Calculated properties

orthorhombic O6 Si2 Sn1 [C222], C222-ordered, unlike-pair fraction 33% | r²SCAN | energy relative to the C222 order with 67% unlike pairs: 21.15 meV/atom